Si diffusion along the coincidence interface of Cu(111) with Si-terminated 3C-SiC(111), matched at 13:9 surface cells, rotated by 13.9°, SiC strained by -1.4% and -1.4% | RPBE (remark: the same calculation in r2SCAN missed its lab check; an idealized interface) | ΔE for moving the solute from its most stable bulk Cu site to the segregation site (negative = downhill) -0.33 eV
S diffusion along the coincidence interface of Cu(001) with TiN(001), matched at 13:9 surface cells, rotated by 33.7°, TiN strained by 1.5% and 1.5% | DFT-PBEsol (remark: the same calculation in r2SCAN missed its lab check; an idealized interface) | ΔE for moving the solute from its most stable bulk Cu site to the segregation site (negative = downhill) -1.33 eV